First-principles data

r2SCAN run on Si4O5N2 on Si(001), Si dangling bond (backed by three Si, a model of the Pb1 centre) near the interface, 1.0 Å into the Si from interface 2, total charge +1, reaction: Si-H → H in one of that atom's back bonds (remark: one path at one site in one model; the bonds that change differ from those named; only H's modes are counted, with one too many at the saddle; the same calculation in HSE06 missed its lab check) finished: ZPE correction to Ea,fwd with ordinary hydrogen (protium) = -0.035 eV, ZPE correction to Ea,fwd with D in place of H = -0.025 eV, zero-point vibrational energy correction to the reverse activation barrier, ordinary hydrogen (¹H) = -0.043 eV, change in reverse barrier height due to zero-point energy, D case = -0.030 eV, zero-point energy correction to the reaction energy, with hydrogen = 0.008 eV, change in reaction energy due to zero-point energy, deuterated = 0.005 eV
r2SCAN run on a Si dangling bond (backed by two C and one O) near the interface of SiO2 on 3C-SiC(001), 0.8 Å into the 3C-SiC from interface 1, total charge +1, reaction: Si-H + H on an anion → bare Si + H2 (remark: one path at one site in one model; a higher saddle may be missing; only H's modes are counted; the same calculation in HSE06 missed its lab check) finished: ZPE correction to Ea,fwd with ordinary hydrogen (protium) = -0.130 eV, ZPE correction to Ea,fwd with D in place of H = -0.092 eV, zero-point vibrational energy correction to the reverse activation barrier, ordinary hydrogen (¹H) = 0.087 eV, change in reverse barrier height due to zero-point energy, D case = 0.062 eV, zero-point energy correction to the reaction energy, with hydrogen = -0.217 eV, change in reaction energy due to zero-point energy, deuterated = -0.154 eV
r2SCAN run on near-interface regular Al–O bond, a-Al₂O₃ on a-Si₃N₄, 1.1 Å into the amorphous Al2O3 from interface 1, total charge 0, reaction: Al-O + H2 → Al-H + H-O (remark: one path at one site in one model; only H's modes are counted, with one too many at the saddle; not checked against measurements) finished: ZPE correction to Ea,fwd with ordinary hydrogen (protium) = 0.055 eV, ZPE correction to Ea,fwd with D in place of H = 0.039 eV, zero-point vibrational energy correction to the reverse activation barrier, ordinary hydrogen (¹H) = -0.042 eV, change in reverse barrier height due to zero-point energy, D case = -0.029 eV, zero-point energy correction to the reaction energy, with hydrogen = 0.097 eV, change in reaction energy due to zero-point energy, deuterated = 0.069 eV
r2SCAN run on a Ge dangling bond (backed by two Si and one Ge) near the interface of SiO2 on relaxed Si0.5Ge0.5(001), 0.9 Å into the Si0.5Ge0.5 from interface 1, total charge 0, reaction: Ge-H → bare Ge + H in a nearby bond (remark: one path at one site in one model; the products have a lower arrangement; only H's modes are counted, with one too many at the saddle; the same calculation in HSE06 missed its lab check) finished: ZPE correction to Ea,fwd with ordinary hydrogen (protium) = -0.031 eV, ZPE correction to Ea,fwd with D in place of H = -0.022 eV, zero-point vibrational energy correction to the reverse activation barrier, ordinary hydrogen (¹H) = -0.037 eV, change in reverse barrier height due to zero-point energy, D case = -0.026 eV, zero-point energy correction to the reaction energy, with hydrogen = 0.006 eV, change in reaction energy due to zero-point energy, deuterated = 0.004 eV
r2SCAN run on unsaturated bond on a Si atom bonded to three O atoms, close to the interface of SiO₂ on Si₀.₇₅Ge₀.₂₅(110) strained to match Si, 4.3 Å into the amorphous SiO2 from interface 2, total charge 0, reaction: Si-F + H2O → Si-OH + HF (remark: one path at one site in one model; only H's modes are counted, with one too many at the saddle; not checked against measurements) finished: ZPE correction to Ea,fwd with ordinary hydrogen (protium) = -0.117 eV, ZPE correction to Ea,fwd with D in place of H = -0.083 eV, zero-point vibrational energy correction to the reverse activation barrier, ordinary hydrogen (¹H) = -0.088 eV, change in reverse barrier height due to zero-point energy, D case = -0.062 eV, zero-point energy correction to the reaction energy, with hydrogen = -0.029 eV, change in reaction energy due to zero-point energy, deuterated = -0.020 eV
r2SCAN run on a-Al₂O₃/a-SiO₂ interface with a nearby oxygen vacancy, 6.1 Å into the amorphous SiO2 from interface 1, total charge 0, reaction: among the atoms of Si-Si + a free H atom, a step that forms Si-H (remark: one path at one site in one model; a more direct path may be much lower; may include a change elsewhere in the stack; the start is hardly a minimum; only H's modes are counted; not checked against measurements) finished: ZPE correction to Ea,fwd with ordinary hydrogen (protium) = 0.009 eV, ZPE correction to Ea,fwd with D in place of H = 0.006 eV, zero-point vibrational energy correction to the reverse activation barrier, ordinary hydrogen (¹H) = -0.206 eV, change in reverse barrier height due to zero-point energy, D case = -0.146 eV, zero-point energy correction to the reaction energy, with hydrogen = 0.215 eV, change in reaction energy due to zero-point energy, deuterated = 0.152 eV
r2SCAN run on missing O atom near the interface of an Al₂O₃ film on Si(001), 1.4 Å into the amorphous Al2O3 from interface 1, the upper (001) face of Si against Al2O3, total charge 0, reaction: the O vacancy + H2 → 2 H on its cations (remark: one path at one site in one model; may include a change elsewhere in the stack; only H's modes are counted; not checked against measurements) finished: ZPE correction to Ea,fwd with ordinary hydrogen (protium) = 0.014 eV, ZPE correction to Ea,fwd with D in place of H = 0.010 eV, zero-point vibrational energy correction to the reverse activation barrier, ordinary hydrogen (¹H) = -0.068 eV, change in reverse barrier height due to zero-point energy, D case = -0.048 eV, zero-point energy correction to the reaction energy, with hydrogen = 0.083 eV, change in reaction energy due to zero-point energy, deuterated = 0.058 eV
r2SCAN run on N DB with two Al back bonds and one Ga back bond near the SiO₂/Al₀.₂₅Ga₀.₇₅N interfaces on the polar faces, 0.8 Å into the Al0.25Ga0.75N from interface 2, the N face, (000-1), of Al0.25Ga0.75N against SiO2, total charge 0, reaction: N-H + H′2 → N-H′ + HH′ (remark: one path at one site in one model; only H's modes are counted; not checked against measurements) finished: ZPE correction to Ea,fwd with ordinary hydrogen (protium) = -0.068 eV, ZPE correction to Ea,fwd with D in place of H = -0.048 eV, zero-point vibrational energy correction to the reverse activation barrier, ordinary hydrogen (¹H) = -0.068 eV, change in reverse barrier height due to zero-point energy, D case = -0.048 eV, zero-point energy correction to the reaction energy, with hydrogen = -0.001 eV, change in reaction energy due to zero-point energy, deuterated = 0.000 eV